Calculated properties

gas-phase dissociation NEtMe⁺ (rearranged) → CH3NCHCH3⁺ + H, parent molecule: ethylmethylaminyl radical by ωB97M-V//ωB97X-D3(BJ) (remark: not checked against measurements) → ΔE_diss(0 K) 4.75 eV